{"formula": "W₄SeTe₇", "sg": "#8", "xc": "HSE", "calculated minimum direct band gap [eV]": 1.271}
{"formula": "RbLiBr2", "sg": "Immm", "case": "+0.75% uniaxial strain along [100]", "xc": "MACE-MPA-0 (machine-learned potential)", "ΔE vs. the undeformed cell [meV per atom]": 0.131, "uniaxial normal stress (compression negative) [GPa]": 0.165}
{"formula": "MgSnZn2O4", "sg": "Pmm2", "xc": "HSE", "remark": "doubtful: it includes the strain energy of another functional's geometry", "ΔE_f [eV/atom]": -1.58}
{"formula": "scandium aluminum nitride ScAlN₂", "sg": "#156", "xc": "PET-MAD-S 1.6 (machine-learned potential)", "volume [Å^3/atom]": 12.4}